Relaxed structures from a DFT study of the reaction O-Zr(NMe2)3* + O3 → O-Zr(NMe2)2(NMeCH2-OOOH)* (oxidant's insertion; following O-H* + Zr(NMe2)4 → O-Zr(NMe2)3* + HNMe2; the grafted Zr is bonded to one O and one OH of the surface) on α-cristobalite SiO2(101) with 4.9 single silanols per nm²

They can include metastable forms and reference structures, such as a clean host or a free molecule. Learned potentials proposed many of the starting structures, and made any amorphous part.

A slab (C6H33N3O67Si32Zr), relaxed in r2SCAN+rVV10 with the first 40 atoms held:
142
Lattice="12.8567 0 0 -2.0524 12.6918 0 0 0 27.5" pbc="T T F"
H 7.08 2.814 6
H 3.353 5.987 6
H -0.375 9.16 6
H 8.755 12.333 6
H 1.73 0.184 6.474
H 10.859 3.357 6.474
H 7.132 6.53 6.474
H 3.405 9.703 6.474
O 5.86 1.102 7.332
O 2.133 4.275 7.332
O 11.262 7.448 7.332
O 7.535 10.621 7.332
Si 6.589 2.542 7.355
Si 2.862 5.715 7.355
Si -0.866 8.888 7.355
Si 8.264 12.061 7.355
Si 2.254 0.295 7.843
O 9.267 0.518 7.773
Si 11.383 3.467 7.843
O 5.539 3.691 7.773
Si 7.656 6.64 7.843
O 1.812 6.864 7.773
Si 3.929 9.813 7.843
O 10.941 10.037 7.773
O 0 2.816 7.898
O 9.129 5.989 7.898
O 5.402 9.162 7.898
O 1.675 12.335 7.898
Si 5.232 0.017 8.345
O 2.383 1.84 8.29
Si 1.505 3.19 8.345
O 11.512 5.013 8.29
Si 10.634 6.363 8.345
O 7.785 8.186 8.29
Si 6.907 9.536 8.345
O 4.058 11.358 8.29
O 7.806 2.577 8.414
O 4.078 5.75 8.414
O 0.351 8.923 8.414
O 9.481 12.096 8.414
Si 10.776 11.24 8.843
Si 9.107 1.719 8.854
O 10.407 2.677 8.863
Si 5.375 4.892 8.861
O 6.682 5.843 8.865
Si 1.648 8.066 8.85
O 2.955 9.016 8.865
O -0.773 12.189 8.865
O 5.247 0.631 9.848
O 1.537 3.868 9.799
O 10.645 6.989 9.836
O 6.999 10.138 9.829
O 10.531 10.673 10.333
O 8.941 1.143 10.355
O 5.167 4.345 10.372
O 1.42 7.511 10.351
O 0.147 2.122 11.168
Si 0.887 3.562 11.232
Si 4.64 0.349 11.322
O 9.222 5.331 11.29
Si 10.01 6.744 11.298
O 5.517 8.495 11.269
Si 6.333 9.895 11.269
O 1.814 11.619 11.269
O 5.336 11.134 11.522
O -0.172 4.723 11.599
O 3.626 1.538 11.734
O 9.012 7.954 11.674
Si 11.088 10.859 11.835
Si 9.432 1.346 11.887
Si 5.652 4.517 11.912
Si 1.936 7.668 11.875
O 3.415 7.052 12.022
O -0.314 10.18 11.956
O 10.92 0.76 12.12
O 7.129 3.896 12.096
O -1.614 12.417 12.244
Si 12.475 1.117 12.332
O 9.517 2.909 12.277
O 2.067 3.601 12.323
O 5.819 0.318 12.438
Si 8.664 4.276 12.394
O 5.758 6.071 12.351
O 11.197 6.741 12.403
Si 4.937 7.461 12.381
O 2.031 9.209 12.358
O 7.468 9.904 12.418
Si 1.196 10.601 12.371
Si -0.357 5.849 12.745
Si 5.124 12.176 12.737
O 8.404 0.538 12.838
Si 3.342 2.726 12.803
O 0.924 6.834 12.831
Si 8.816 9.097 12.81
O 10.078 10.108 12.847
O 4.635 3.7 12.875
O -0.127 1.844 13.772
O 1.236 11.291 13.816
O 8.785 4.913 13.883
O 5.098 8.111 13.862
H 0.806 1.899 14.049
H 5.059 9.074 13.958
O 5.037 11.225 14.045
O 2.826 2.163 14.227
H -0.444 4.189 14.235
O -0.641 5.133 14.182
H 9.672 5.098 14.212
O 8.726 8.479 14.303
H -0.565 8.772 14.276
H 7.995 7.883 14.488
H 3.292 1.528 14.842
H -1.176 12.066 14.787
H 5.692 0.696 14.913
H 4.598 11.393 14.891
H 2.755 8.265 15.072
C -0.37 8.537 15.334
H -0.464 7.457 15.465
H 5.405 2.228 15.742
H 1.621 7.034 15.7
N 0.932 9.032 15.694
H 10.486 11.126 15.684
C 1.976 8.059 15.818
Zr 1.231 11.382 15.813
C -1.601 11.905 15.787
C 5.363 1.136 15.854
H -1.14 9.062 15.903
H 12.81 0.149 16.071
O 3.337 10.79 16.087
N 4.014 0.697 16.177
H 6.077 0.859 16.642
N -0.566 11.536 16.739
H 2.472 8.181 16.788
H 3.476 2.547 17.039
C 3.498 1.479 17.295
O 3.317 10.707 17.47
H 2.488 1.159 17.55
O 2.057 10.932 17.873
H 11.042 10.484 18.072
C -1.075 11.298 18.066
H 4.133 1.367 18.183
H -1.577 12.19 18.465
H -0.264 11.029 18.743

A slab (C6H33N3O67Si32Zr), relaxed in r2SCAN+rVV10 with the first 40 atoms held:
142
Lattice="12.8567 0 0 -2.0524 12.6918 0 0 0 27.5" pbc="T T F"
H 7.08 2.814 6
H 3.353 5.987 6
H -0.375 9.16 6
H 8.755 12.333 6
H 1.73 0.184 6.474
H 10.859 3.357 6.474
H 7.132 6.53 6.474
H 3.405 9.703 6.474
O 5.86 1.102 7.332
O 2.133 4.275 7.332
O 11.262 7.448 7.332
O 7.535 10.621 7.332
Si 6.589 2.542 7.355
Si 2.862 5.715 7.355
Si -0.866 8.888 7.355
Si 8.264 12.061 7.355
Si 2.254 0.295 7.843
O 9.267 0.518 7.773
Si 11.383 3.467 7.843
O 5.539 3.691 7.773
Si 7.656 6.64 7.843
O 1.812 6.864 7.773
Si 3.929 9.813 7.843
O 10.941 10.037 7.773
O 0 2.816 7.898
O 9.129 5.989 7.898
O 5.402 9.162 7.898
O 1.675 12.335 7.898
Si 5.232 0.017 8.345
O 2.383 1.84 8.29
Si 1.505 3.19 8.345
O 11.512 5.013 8.29
Si 10.634 6.363 8.345
O 7.785 8.186 8.29
Si 6.907 9.536 8.345
O 4.058 11.358 8.29
O 7.806 2.577 8.414
O 4.078 5.75 8.414
O 0.351 8.923 8.414
O 9.481 12.096 8.414
Si 10.776 11.24 8.843
Si 9.107 1.719 8.854
O 10.407 2.677 8.863
Si 5.375 4.892 8.861
O 6.682 5.843 8.865
Si 1.648 8.066 8.851
O 2.955 9.016 8.865
O -0.773 12.189 8.865
O 5.246 0.63 9.849
O 1.536 3.868 9.799
O 10.645 6.989 9.835
O 6.998 10.138 9.83
O 10.532 10.672 10.332
O 8.941 1.143 10.355
O 5.167 4.345 10.372
O 1.42 7.512 10.351
O 0.145 2.123 11.17
Si 0.886 3.563 11.232
Si 4.638 0.351 11.322
O 9.22 5.332 11.288
Si 10.009 6.746 11.296
O 5.512 8.497 11.268
Si 6.331 9.896 11.268
O 1.811 11.621 11.271
O 5.335 11.137 11.52
O -0.174 4.725 11.598
O 3.625 1.541 11.733
O 9.01 7.955 11.67
Si 11.086 10.859 11.836
Si 9.431 1.348 11.887
Si 5.652 4.519 11.912
Si 1.934 7.669 11.876
O 3.413 7.052 12.024
O -0.315 10.181 11.961
O 10.919 0.762 12.123
O 7.128 3.898 12.098
O -1.615 12.418 12.244
Si 12.475 1.118 12.334
O 9.516 2.911 12.276
O 2.066 3.603 12.323
O 5.817 0.32 12.439
Si 8.664 4.279 12.393
O 5.757 6.073 12.35
O 11.194 6.742 12.403
Si 4.935 7.463 12.381
O 2.03 9.21 12.358
O 7.465 9.903 12.418
Si 1.195 10.602 12.374
Si -0.359 5.85 12.745
Si 5.123 12.178 12.736
O 8.402 0.54 12.838
Si 3.341 2.728 12.802
O 0.922 6.836 12.832
Si 8.814 9.097 12.809
O 10.074 10.11 12.846
O 4.634 3.702 12.875
O -0.126 1.843 13.775
O 1.24 11.291 13.819
O 8.788 4.917 13.881
O 5.097 8.113 13.861
H 5.064 9.077 13.957
O 5.035 11.225 14.042
H 0.807 1.897 14.052
O 2.825 2.163 14.226
H -0.444 4.191 14.236
O -0.645 5.134 14.181
H 9.676 5.097 14.21
O 8.727 8.474 14.3
H -0.562 8.755 14.299
H 8.007 7.863 14.479
H 3.293 1.53 14.841
H -1.204 12.015 14.78
H 5.7 0.697 14.919
H 4.607 11.398 14.893
H 2.781 8.294 15.075
C -0.353 8.527 15.356
H -0.438 7.447 15.493
H 5.405 2.235 15.733
H 1.657 7.044 15.686
N 0.947 9.035 15.698
H 10.485 11.076 15.714
C 2.001 8.071 15.815
Zr 1.238 11.386 15.814
C -1.615 11.87 15.788
C 5.366 1.144 15.855
H -1.121 9.049 15.931
H 12.784 0.112 16.057
O 3.345 10.802 16.095
N 4.017 0.703 16.177
H 6.078 0.876 16.648
N -0.562 11.542 16.736
H 2.492 8.19 16.788
H 3.476 2.554 17.032
C 3.498 1.487 17.292
H 2.489 1.167 17.546
O 3.322 10.72 17.479
O 2.06 10.942 17.878
H 11.079 10.505 18.111
C -1.054 11.332 18.075
H 4.132 1.379 18.181
H -1.571 12.226 18.452
H -0.232 11.1 18.752

A slab (C6H33N3O67Si32Zr), relaxed in r2SCAN+rVV10 with the first 40 atoms held:
142
Lattice="12.8567 0 0 -2.0524 12.6918 0 0 0 27.5" pbc="T T F"
H 7.08 2.814 6
H 3.353 5.987 6
H -0.375 9.16 6
H 8.755 12.333 6
H 1.73 0.184 6.474
H 10.859 3.357 6.474
H 7.132 6.53 6.474
H 3.405 9.703 6.474
O 5.86 1.102 7.332
O 2.133 4.275 7.332
O 11.262 7.448 7.332
O 7.535 10.621 7.332
Si 6.589 2.542 7.355
Si 2.862 5.715 7.355
Si -0.866 8.888 7.355
Si 8.264 12.061 7.355
Si 2.254 0.294 7.843
O 9.266 0.518 7.774
Si 11.383 3.467 7.843
O 5.539 3.691 7.774
Si 7.656 6.64 7.843
O 1.812 6.864 7.774
Si 3.929 9.813 7.843
O 10.942 10.037 7.774
O 0 2.816 7.898
O 9.129 5.989 7.898
O 5.402 9.162 7.898
O 1.675 12.335 7.898
Si 5.232 0.017 8.345
O 2.383 1.84 8.29
Si 1.505 3.19 8.345
O 11.512 5.013 8.29
Si 10.634 6.363 8.345
O 7.785 8.186 8.29
Si 6.907 9.536 8.345
O 4.058 11.358 8.29
O 7.806 2.577 8.414
O 4.078 5.75 8.414
O 0.351 8.923 8.414
O 9.48 12.096 8.414
Si 1.652 8.063 8.85
Si 9.105 1.719 8.851
O 10.407 2.674 8.866
Si 5.38 4.893 8.853
O 6.68 5.851 8.863
O 2.952 9.023 8.863
Si 10.779 11.237 8.851
O -0.776 12.193 8.864
O 5.247 0.688 9.812
O 1.5 3.814 9.834
O 10.659 7.002 9.824
O 6.918 10.191 9.823
O 8.91 1.132 10.346
O 1.483 7.458 10.337
O 10.573 10.652 10.342
O 5.213 4.324 10.356
Si 4.55 0.447 11.244
O 5.499 8.502 11.231
O 1.713 11.727 11.175
O 0.06 2.193 11.325
Si 0.851 3.608 11.298
O 9.22 5.333 11.253
Si 10.001 6.753 11.27
Si 6.275 9.92 11.27
O 3.567 1.664 11.617
O -0.137 4.84 11.635
O 8.973 7.958 11.599
O 5.232 11.098 11.655
Si 9.407 1.336 11.874
Si 5.693 4.534 11.89
Si 1.961 7.715 11.863
Si 11.082 10.858 11.867
O 10.862 0.694 12.114
O 3.429 7.101 12.147
O -0.304 10.233 12.071
O 7.161 3.917 12.153
O 2.094 9.292 12.161
O -1.657 12.424 12.237
O 9.529 2.897 12.252
O 5.814 6.1 12.267
Si 1.239 10.657 12.309
O 5.735 0.439 12.357
Si 12.401 1.097 12.409
O 2.026 3.627 12.407
Si 8.714 4.283 12.386
O 11.152 6.79 12.4
Si 4.977 7.471 12.376
O 7.442 9.954 12.389
Si 8.763 9.086 12.742
Si 5.001 12.285 12.717
O 8.335 0.563 12.824
Si 3.352 2.782 12.783
O 4.638 3.765 12.839
Si -0.362 5.966 12.789
O 0.906 6.978 12.838
O 10.039 10.073 12.833
O 1.54 11.311 13.736
O 5.217 8.174 13.833
O 12.528 1.672 13.917
O 8.956 4.941 13.857
H 0.538 1.953 14.235
O 3.034 2.11 14.212
H 9.86 4.883 14.198
O -0.682 5.322 14.229
H 6.131 8.133 14.153
O 8.404 8.375 14.166
O 4.623 11.641 14.199
H 8.811 7.52 14.346
H 6.375 1.618 14.394
H 4.951 10.75 14.383
H 3.743 1.689 14.766
H 0.045 4.951 14.779
H -0.394 12.499 14.972
H 5.711 2.95 15.334
C 6.054 1.908 15.391
O 2.466 4.696 15.428
H 1.878 8.941 15.516
Zr 2.443 11.698 15.458
H 3.443 8.136 15.699
N 4.98 1.055 15.888
O 1.275 4.407 15.89
H -1.324 11.335 15.929
C -0.556 12.12 15.981
H 6.924 1.886 16.06
C 2.753 8.846 16.17
O 3.425 4.596 16.265
N 3.383 10.143 16.377
N 0.676 11.605 16.545
H 1.088 0.245 16.592
H 5.325 9.409 16.761
H 3.934 2.6 16.884
C 4.44 1.639 17.108
H 2.405 8.413 17.119
C 4.566 10.071 17.202
H 5.013 11.062 17.324
H 3.703 0.981 17.569
H 5.235 1.865 17.831
H -0.249 10.244 17.858
C 0.482 11.066 17.87
H 4.339 9.675 18.202
H 1.421 10.686 18.273
H 0.088 11.828 18.559

A slab (C6H33N3O64Si32Zr), relaxed in r2SCAN+rVV10 with the first 40 atoms held:
139
Lattice="12.8567 0 0 -2.0524 12.6918 0 0 0 27.5" pbc="T T F"
H 7.08 2.814 6
H 3.353 5.987 6
H -0.375 9.16 6
H 8.755 12.333 6
H 1.73 0.184 6.474
H 10.859 3.357 6.474
H 7.132 6.53 6.474
H 3.405 9.703 6.474
O 5.86 1.102 7.332
O 2.133 4.275 7.332
O 11.262 7.448 7.332
O 7.535 10.621 7.332
Si 6.589 2.542 7.355
Si 2.862 5.715 7.355
Si -0.866 8.888 7.355
Si 8.264 12.061 7.355
Si 2.254 0.294 7.843
O 9.266 0.518 7.774
Si 11.383 3.467 7.843
O 5.539 3.691 7.774
Si 7.656 6.64 7.843
O 1.812 6.864 7.774
Si 3.929 9.813 7.843
O 10.942 10.037 7.774
O 0 2.816 7.898
O 9.129 5.989 7.898
O 5.402 9.162 7.898
O 1.675 12.335 7.898
Si 5.232 0.017 8.345
O 2.383 1.84 8.29
Si 1.505 3.19 8.345
O 11.512 5.013 8.29
Si 10.634 6.363 8.345
O 7.785 8.186 8.29
Si 6.907 9.536 8.345
O 4.058 11.358 8.29
O 7.806 2.577 8.414
O 4.078 5.75 8.414
O 0.351 8.923 8.414
O 9.48 12.096 8.414
Si 9.101 1.719 8.848
Si 5.379 4.892 8.848
Si 1.652 8.065 8.85
O 10.409 2.669 8.867
O 6.681 5.849 8.863
O 2.954 9.021 8.863
Si 10.779 11.238 8.858
O -0.776 12.194 8.864
O 5.235 0.686 9.813
O 1.535 3.791 9.842
O 10.676 6.979 9.838
O 6.932 10.191 9.82
O 8.855 1.151 10.339
O 5.193 4.316 10.342
O 1.485 7.463 10.34
O 10.58 10.673 10.359
O 9.279 5.253 11.241
O 5.542 8.461 11.204
O 1.756 11.697 11.199
Si 4.58 0.425 11.265
O 0.114 2.145 11.339
Si 0.916 3.551 11.309
Si 10.033 6.685 11.283
Si 6.3 9.889 11.267
O -0.105 4.769 11.628
O 8.993 7.866 11.642
O 3.594 1.626 11.683
O 5.247 11.044 11.671
O 10.876 0.636 11.948
Si 9.411 1.287 11.85
Si 5.71 4.506 11.863
Si 1.994 7.706 11.858
Si 11.096 10.832 11.89
O 7.178 3.861 12.061
O 3.462 7.079 12.113
O -0.281 10.222 12.058
O 2.106 9.27 12.199
O 5.795 0.423 12.343
O 9.551 2.836 12.307
O 5.857 6.069 12.25
Si 1.259 10.648 12.345
O -1.682 12.38 12.345
Si 12.378 1.057 12.391
O 2.069 3.596 12.436
Si 8.716 4.218 12.36
O 11.185 6.692 12.423
Si 5.013 7.439 12.35
O 7.478 9.905 12.374
Si 5.03 12.237 12.733
O 8.387 0.491 12.825
Si 3.4 2.754 12.847
O 4.677 3.759 12.838
Si -0.297 5.909 12.757
O 0.951 6.93 12.832
Si 8.783 9.027 12.753
O 10.072 9.993 12.833
O 8.876 4.911 13.832
O 5.238 8.14 13.809
O 1.532 11.298 13.769
O 12.427 1.636 13.904
H 12.392 2.586 14.04
H 6.152 8.13 14.129
O -0.52 5.194 14.213
O 8.405 8.337 14.184
O 4.651 11.613 14.211
O 3.159 2.159 14.306
H 9.72 4.773 14.274
H 8.761 7.456 14.345
H 4.901 10.697 14.391
H 6.466 1.486 14.465
H 0.23 5.196 14.813
H 3.875 1.712 14.865
H 1.862 0.142 15.251
H 5.967 2.854 15.439
C 6.18 1.776 15.473
Zr 2.422 11.697 15.527
H 3.495 8.145 15.738
H 1.903 8.92 15.697
N 5.006 1.039 15.937
H -1.242 11.616 15.984
H 7.047 1.633 16.132
C -0.411 12.307 16.183
C 2.839 8.849 16.266
N 3.453 10.158 16.398
H 5.437 9.461 16.646
N 0.757 11.602 16.688
H 1.285 0.367 16.903
H 4.279 2.72 17.006
C 4.7 10.125 17.126
C 4.532 1.663 17.176
H 2.59 8.418 17.247
H 5.138 11.125 17.184
H 3.645 1.152 17.549
H -0.33 10.189 17.821
C 0.486 10.92 17.93
H 5.302 1.636 17.96
H 4.562 9.758 18.153
H 1.376 10.395 18.278
H 0.178 11.626 18.716

A slab (C6H33N3O67Si32Zr), relaxed in r2SCAN+rVV10 with the first 40 atoms held:
142
Lattice="12.8567 0 0 -2.0524 12.6918 0 0 0 27.5" pbc="T T F"
H 7.08 2.814 6
H 3.353 5.987 6
H -0.375 9.16 6
H 8.755 12.333 6
H 1.73 0.184 6.474
H 10.859 3.357 6.474
H 7.132 6.53 6.474
H 3.405 9.703 6.474
O 5.86 1.102 7.332
O 2.133 4.275 7.332
O 11.262 7.448 7.332
O 7.535 10.621 7.332
Si 6.589 2.542 7.355
Si 2.862 5.715 7.355
Si -0.866 8.888 7.355
Si 8.264 12.061 7.355
Si 2.254 0.295 7.843
O 9.267 0.518 7.773
Si 11.383 3.467 7.843
O 5.539 3.691 7.773
Si 7.656 6.64 7.843
O 1.812 6.864 7.773
Si 3.929 9.813 7.843
O 10.941 10.037 7.773
O 0 2.816 7.898
O 9.129 5.989 7.898
O 5.402 9.162 7.898
O 1.675 12.335 7.898
Si 5.232 0.017 8.345
O 2.383 1.84 8.29
Si 1.505 3.19 8.345
O 11.512 5.013 8.29
Si 10.634 6.363 8.345
O 7.785 8.186 8.29
Si 6.907 9.536 8.345
O 4.058 11.358 8.29
O 7.806 2.577 8.414
O 4.078 5.75 8.414
O 0.351 8.923 8.414
O 9.481 12.096 8.414
Si 1.645 8.062 8.847
Si 9.108 1.721 8.854
O 10.408 2.677 8.864
Si 5.377 4.893 8.855
O 6.681 5.848 8.863
O 2.953 9.013 8.865
Si 10.782 11.238 8.851
O -0.776 12.196 8.863
O 5.235 0.679 9.815
O 1.529 3.832 9.821
O 10.674 7.006 9.82
O 6.917 10.145 9.848
O 1.393 7.457 10.32
O 10.6 10.658 10.348
O 8.943 1.158 10.363
O 5.197 4.331 10.359
O 0.097 2.147 11.237
O 9.221 5.321 11.211
O 1.774 11.666 11.204
Si 4.568 0.41 11.259
Si 0.871 3.571 11.264
Si 10.008 6.736 11.255
O 5.495 8.483 11.304
Si 6.287 9.889 11.312
O 3.553 1.601 11.648
O -0.165 4.765 11.602
O 8.982 7.937 11.593
O 5.284 11.101 11.689
Si 1.925 7.651 11.834
Si 9.428 1.365 11.897
Si 5.667 4.523 11.898
Si -1.741 10.855 11.873
O 3.389 6.989 11.968
O 7.148 3.918 12.13
O -0.275 10.235 12.099
O 10.895 0.756 12.163
O 2.083 9.211 12.194
O 9.525 2.927 12.296
O 5.78 6.079 12.319
O -1.639 12.418 12.261
O 5.769 0.438 12.35
Si 12.454 1.111 12.386
O 2.026 3.6 12.389
Si 8.69 4.306 12.365
O 11.156 6.754 12.392
Si 4.885 7.425 12.38
O 7.459 9.891 12.437
Si 1.285 10.61 12.35
Si -0.378 5.891 12.747
Si 8.811 9.059 12.745
Si 5.032 12.293 12.745
O 8.37 0.574 12.837
Si 3.339 2.74 12.796
O 4.633 3.718 12.838
O 0.895 6.884 12.825
O 10.059 10.074 12.825
O -0.147 1.783 13.849
O 8.904 5.043 13.811
O 1.609 11.262 13.771
O 4.835 8.079 13.854
H 8.691 7.322 14.143
H 0.768 1.755 14.169
O 2.995 2.102 14.231
H 9.804 4.993 14.165
O -0.73 5.179 14.17
O 8.641 8.288 14.183
O 4.642 11.704 14.227
H -0.328 4.322 14.345
H 5.612 8.223 14.41
H 6.407 1.608 14.471
H 5.247 11.069 14.682
H 3.72 1.683 14.813
H -0.481 11.888 14.98
H 5.784 2.973 15.382
C 6.052 1.91 15.453
Zr 2.514 11.743 15.489
H 8.08 8.683 15.819
N 4.894 1.121 15.878
O 6.033 10.356 16.011
O 6.256 8.909 16.1
C -0.521 11.7 16.054
H 6.887 1.83 16.163
H 3.754 8.378 16.204
H -1.136 10.804 16.221
H -1.04 12.545 16.53
O 7.537 8.715 16.64
N 0.815 11.53 16.6
H 2.183 9.016 16.703
N 3.698 10.465 16.662
H 4.084 2.778 16.919
C 3.261 9.087 16.876
C 5.023 10.73 17.034
C 4.34 1.725 17.094
H 5.217 11.806 17.11
H 3.438 1.201 17.405
H 5.061 1.699 17.922
H 3.455 8.771 17.909
H 5.34 10.224 17.953
C 0.76 11.256 18.023
H 0.171 10.352 18.23
H 1.763 11.115 18.428
H 0.283 12.082 18.571

A slab (C6H33N3O67Si32Zr), relaxed in r2SCAN+rVV10 with the first 40 atoms held:
142
Lattice="12.8567 0 0 -2.0524 12.6918 0 0 0 27.5" pbc="T T F"
H 7.08 2.814 6
H 3.353 5.987 6
H -0.375 9.16 6
H 8.755 12.333 6
H 1.73 0.184 6.474
H 10.859 3.357 6.474
H 7.132 6.53 6.474
H 3.405 9.703 6.474
O 5.86 1.102 7.332
O 2.133 4.275 7.332
O 11.262 7.448 7.332
O 7.535 10.621 7.332
Si 6.589 2.542 7.355
Si 2.862 5.715 7.355
Si -0.866 8.888 7.355
Si 8.264 12.061 7.355
Si 2.254 0.295 7.843
O 9.267 0.518 7.773
Si 11.383 3.467 7.843
O 5.539 3.691 7.773
Si 7.656 6.64 7.843
O 1.812 6.864 7.773
Si 3.929 9.813 7.843
O 10.941 10.037 7.773
O 0 2.816 7.898
O 9.129 5.989 7.898
O 5.402 9.162 7.898
O 1.675 12.335 7.898
Si 5.232 0.017 8.345
O 2.383 1.84 8.29
Si 1.505 3.19 8.345
O 11.512 5.013 8.29
Si 10.634 6.363 8.345
O 7.785 8.186 8.29
Si 6.907 9.536 8.345
O 4.058 11.358 8.29
O 7.806 2.577 8.414
O 4.078 5.75 8.414
O 0.351 8.923 8.414
O 9.481 12.096 8.414
Si 9.098 1.72 8.837
O 10.408 2.668 8.867
Si 5.38 4.893 8.852
O 6.681 5.849 8.863
Si 1.651 8.069 8.86
O 2.958 9.016 8.862
Si 10.776 11.238 8.855
O -0.774 12.19 8.864
O 5.308 0.615 9.839
O 10.662 6.991 9.83
O 6.944 10.171 9.823
O 1.532 3.793 9.852
O 8.809 1.129 10.304
O 5.205 4.323 10.354
O 1.458 7.548 10.379
O 10.552 10.678 10.353
O 9.221 5.302 11.238
O 5.518 8.467 11.228
O 1.755 11.636 11.217
Si 4.61 0.344 11.263
O 0.083 2.12 11.257
Si 0.901 3.517 11.313
Si 10.008 6.717 11.274
Si 6.278 9.896 11.258
O 3.623 1.583 11.552
O 8.987 7.915 11.631
O 5.235 11.086 11.585
O -0.081 4.739 11.707
Si 9.371 1.304 11.803
O 10.82 0.609 11.874
Si 5.679 4.51 11.891
Si 1.934 7.747 11.919
Si 11.047 10.855 11.886
O 7.155 3.901 12.143
O 3.409 7.126 12.128
O -0.34 10.228 12.061
O 9.537 2.86 12.2
Si 12.302 1.069 12.316
O 5.769 6.069 12.305
O -1.712 12.411 12.322
O 5.732 0.319 12.448
Si 8.716 4.24 12.359
O 11.168 6.705 12.398
Si 4.959 7.463 12.379
O 2.026 9.292 12.382
O 7.435 9.92 12.386
Si 1.176 10.678 12.408
O 2.042 3.442 12.464
Si 5.063 12.201 12.742
O 8.334 0.566 12.796
Si 3.417 2.628 12.773
O 4.642 3.701 12.83
Si -0.343 5.904 12.803
Si 8.749 9.056 12.758
O 10.02 10.046 12.845
O 0.908 6.921 12.86
O 12.156 1.73 13.779
O 8.959 4.871 13.844
O 5.155 8.175 13.835
O 1.303 11.461 13.8
O 3.332 1.839 14.167
H 6.496 2.049 14.249
H -0.004 2.248 14.204
H 9.866 4.823 14.176
H 6.068 8.237 14.15
O 8.388 8.352 14.184
O 4.99 11.519 14.206
O -0.706 5.291 14.264
H 4.663 10.614 14.263
H 8.773 7.486 14.354
H -0.051 4.82 14.789
H 0.906 0.626 15.104
Zr 3.855 0.075 15.257
C 6.648 2 15.326
H 2.596 2.879 15.272
H 7.28 1.144 15.555
H 4.761 2.613 15.62
H 7.155 2.916 15.644
O 0.78 2.965 15.731
O 2.105 3.473 15.9
N 5.335 1.861 15.991
H 2.725 9.503 16.102
H 1.224 10.426 16.128
C 1.002 0.644 16.19
N 2.98 11.587 16.447
N 2.319 0.318 16.61
C 2.218 10.349 16.586
H -1.796 12.651 16.622
O 0.506 1.924 16.679
H 4.785 10.561 16.791
H 4.897 12.31 16.895
C 4.25 11.464 17.113
C 5.42 2.062 17.448
H 2.058 10.098 17.643
H 5.923 3.006 17.682
H 5.977 1.246 17.903
H 4.414 2.08 17.865
C 2.386 0.056 18.042
H 4.126 11.39 18.205
H -0.365 11.95 18.33
H 1.341 12.442 18.321
H 2.122 0.95 18.617
